Computed values

hydroxylated β-Ga2O3(010) surface with 5.8 terminal and 5.8 bridging OH groups per nm², C atom (in C9H17N2Zr; bonded to H, 2 C and Zr; one of 5 alike) of the adsorbed product of the step O-H* + ZrCp(NMe2)3 → O-Zr(C5H5)(NMe2)2* + HNMe2, surface concentration Γ = 0.73 nm⁻² by r2SCAN+rVV10 (remark: the product may have lower forms) -> bond length C-H 1.08 Å, bond length C-C 1.41 Å, bond length C-Zr 2.58 Å, height above the adsorbate-free surface's top heavy atom 0.7 Å
Ru(0001)-(2×2) with 0.25 ML of O in hcp sites, C atom (bonded to 2 H and 2 F) of intact adsorbed CH2F2, surface concentration Γ = 0.99 nm⁻² by r2SCAN+rVV10 -> bond length C-H 1.09 Å, shortest bond length C-F 1.34 Å, longest bond length C-F 1.41 Å, height above the adsorbate-free surface's top heavy atom 2.1 Å
bare W(110), C atom (in C8H21N2Si; bonded to 3 H and C; one of 3 alike) of reacted SiH2(NEt2)2 (split into C8H21N2Si (on W) and H (on W)), coverage 0.67 per nm² by r2SCAN+rVV10 (remark: other products may be lower) -> bond length C-H 1.09 Å, bond length C-C 1.52 Å, height above the adsorbate-free surface's top heavy atom 5.5 Å
hydroxyl-terminated α-Al2O3(0001) at a bridging OH coverage of 15.3 nm⁻², C atom (in C5H5Ni; bonded to H, 2 C and Ni; one of 5 alike) of the adsorbed product of the step O-H* + NiCp2 → O-Ni(C5H5)* + CpH, surface concentration Γ = 0.73 nm⁻² by r2SCAN+rVV10 (remark: the product may have lower forms) -> bond length C-H 1.08 Å, shortest bond length C-C 1.42 Å, longest bond length C-C 1.43 Å, bond length C-Ni 2.19 Å, height above the adsorbate-free surface's top heavy atom 3.3 Å